## cleavage of the Si-N bond in Si(NHSiH3)2F-NHSiH3 (Si3N4 cluster model) by aqueous F⁻ in the presence of NH4⁺, with 3 extra water molecules treated explicitly, 1 mol L⁻¹ preassembled etchant, via an associative pathway
B3LYP-D4/C-PCM results
remark: this method missed its lab check; ωB97M-V's Si-N barriers are far below those from measured etch rates
Gibbs energy change at 25 °C on going from the structure at the foot of the ωB97M-V barrier to the one at its top: 54.2 kJ mol⁻¹

## orthorhombic Pca2_1 ZrO2 doped with Si on 3.12% of the cation sites, with uncompensated vacancies on 1.56% of the O sites, stress-free, one SQS (Zr31SiO63), homogeneous switching, polar layers become spacers and spacers become polar
PBEsol results
remark: the same calculation in r2SCAN+rVV10 missed its lab check; real films switch at far lower fields
Ec,int from the path's maximum slope, forward direction: 10.8 MV/cm
theoretical intrinsic coercivity from the steepest slope of the polarization-reversal path, backward: 5.0 MV/cm

## aqueous Si-H hydrolysis of the SiGe model cluster Si(GeH3)2F-H by H2O, model with 3 extra explicit waters, reacting associatively in pure water
ωB97M-V/SMD//B3LYP-D4 results
remark: this method missed its lab check
reactant complex (RC) electronic energy relative to infinitely separated reactants: -28.6 kJ mol⁻¹
electronic energy of the first saddle point (Si–O bond making with 2 H transfers) relative to the separated-reactant asymptote: 19.8 kJ mol⁻¹
electronic energy of INT (adduct) relative to infinitely separated reactants: 17.8 kJ mol⁻¹
electronic energy at the second saddle point (breaking Si···H bond, transfer of H) with the separated reactants taken as zero: 42.6 kJ mol⁻¹
electronic energy of the post-reaction complex with respect to the separated reactants: -81.9 kJ mol⁻¹

## surface-bound Si2H6 on silicon-terminated NiSi2(111)
optB88-vdW//rev-vdW-DF2 results
remark: the same calculation in rev-vdW-DF2 missed its lab check
binding energy to the surface (negative if bound): -0.44 eV
formation energy (reference species: SiH4(g), H2(g)): -0.31 eV

## amorphous In-Ga-Zn oxide (In:Ga:Zn = 1:1:4), O atom (bonded to 1 Ga and 2 Zn at 1.78 to 1.93 Å), defect-free, quenched sample 4
r2SCAN results
remark: such values missed their lab check; a learned potential made the glass
¹⁷O C_Q: 4.85 MHz
electric-field-gradient (EFG) asymmetry η: 0.85

## Al_Hf substitution in the W(110)/amorphous HfO2/W(110) sandwich containing 6.2 extra O per nm², in a-HfO2, 3.1 Å from the outermost atomic plane of the electrode at interface 1, coordinated by 7 O, 8.8×10¹³ cm⁻²
HSE06 results
remark: one site in one model; includes a wider rearrangement of the stack; only its sign was checked against measurements
ΔSBH for electrons (positive = increase in effective work function): 0.16 eV

## S-for-Al substitution at the CSL interface of RuAl(110) and TiN(111) (N-terminated), solute coverage 1 atom per 1.64 nm², 13:21 coincidence cell, 11.3° rotation, TiN strained 1.7% and -1.2%
PBEsol results
remark: the same calculation in r2SCAN missed its lab check; an idealized interface, with no sites tried inside the TiN
Rice-Wang strengthening energy per solute atom (positive = strengthening, negative = embrittling), solute remaining on the RuAl surface: -1.38 eV

## pristine Cu(111), ordered monolayer of the amine C4H11N (R-NH2 → RNH2*, R = butyl), 3.64 × 10¹⁴ molecules/cm², 1 per cell
BEEF-vdW on rev-vdW-DF2 geometries results
remark: this kind of calculation missed its lab check; such changes were mostly too negative
work function change upon coating: -2.35 eV

## amorphous indium-zinc oxide (5:1 In:Zn), In atom (bonded to 6 O; 2.85 Å from the defect) at interstitial H (charge +1; as a hydroxyl; nearest metals In at 2.5 Å, In at 2.7 Å, In at 2.8 Å, In at 2.8 Å and In at 2.9 Å)
LAK on r2SCAN geometries results
remark: such values missed their lab check, which had only other elements; a learned potential made the glass
C_Q(¹¹⁵In): -218 MHz

## gaseous Hf(C5Me5)(C9H13N2)(Me)2 (C9H13N2 has SMILES CC(C)(C)N=Cc1ccc[n-]1), from the crystal with space group P21/c, 4 formula units per primitive cell
rev-vdW-DF2 results
permanent electric dipole moment (μ): 3.53 D
average length of the Hf–N bonds: 2.322 Å
average length of the Hf–C bonds: 2.441 Å

## hexagonal hafnium in #194, slip by 1/3[-12-10] on (10-11)
LDA on r2SCAN geometries results
remark: not checked against measurements
unstable stacking fault energy γ_usf with in-plane relaxation also allowed: 781 mJ/m²

## Si0.5Ge0.5(100) passivated with OH on the Si end and H on the Ge end of every dimer, switching sides from one dimer to the next in the row, surface Si atom (bonded to O, Si and Ge, and to O of the adsorbate; 1.5 Å below the adsorbate-free surface's top heavy atom) beside reacted CO2 (inserted into a surface Ge-Si bond), adsorption density 0.82 nm⁻²
r2SCAN on r2SCAN+rVV10 geometries results
remark: one random arrangement of the alloy; other products may be lower
ground-state QTAIM charge of Si: 1.66 e
net Bader charge of the core-ionized silicon atom, core-hole charge included: 1.09 e

## Hf0.5Zr0.5O2:Ce (6.25 cat%) in the monoclinic P21/c phase, in-plane lattice fixed to the polar phase's (001) plane at -1% biaxial strain, most stable orientation of this phase, one Hf15Zr15Ce2O64 special quasirandom structure
r2SCAN+rVV10 results
remark: not checked against measurements
mean static relative permittivity at constant strain: 18.9
static relative permittivity perpendicular to the film plane, strain held fixed, long axis along the normal and twofold axis lying in the plane: 16.2
average high-frequency dielectric constant ε∞: 4.89
ε_min^S (static, smallest principal value): 15.9
middle principal static relative permittivity at fixed strain: 19.9
maximum principal value of the clamped static dielectric tensor (constant strain): 20.9

## amorphous mixed oxide of indium, gallium and zinc in the atomic proportions 1:3:2, O atom (bonded to 1 Ga and 2 Zn; 2.63 Å from the defect) at an O vacancy holding one H (charge -1; as H on metal; the missing O was bonded to 3 Ga; nearest metals Ga at 1.6 Å, Ga at 1.8 Å, Ga at 2.1 Å, Ga at 3.4 Å and Ga at 3.6 Å)
LAK on r2SCAN geometries results
remark: such values missed their lab check; a learned potential made the glass; metals trap two of the electrons, and in HSE06 such forms are almost never as stable as charge +1
¹⁷O C_Q: 5.19 MHz

## free-standing rs-GaN(100) (bulk space group Fm-3m, thickness of 9 cation layers), clean surface
LDA on r2SCAN+rVV10 geometries results
remark: not checked against measurements
surface formation energy (mean of both faces): 1.3 J/m^2
E − E_bulk(wurtzite, P63mc): 1027.0 meV per cation
energy of the crystal that it was cut from relative to the bulk wurtzite (P63mc) phase: 872.5 meV per cation
abs(E_vac(top face) − E_vac(bottom face)): 0.00 eV

## the gas-phase dissociative ionization e⁻ + TeMe(vinyl) → TeMe + C2H3⁺ + 2 e⁻
r2SCAN-D4//ωB97X-D3(BJ) results
remark: not checked against measurements
minimum energy thermochemically required for the reaction at 0 K: 11.23 eV